{"formula": "LuNi4Sn2", "sg": "I4/mcm", "case": "(111) surface, no spin", "xc": "r²SCAN", "work function [eV]": 4.3}